Calculations on Ca2CrRhO6 [P21/c] with DFT-HSE06 yield a largest magnitude of the magnetisation integrated over one Cr-centred atomic sphere of 1.79 μ_B and a largest magnitude of the magnetisation integrated over one Rh-centred atomic sphere of 0.53 μ_B.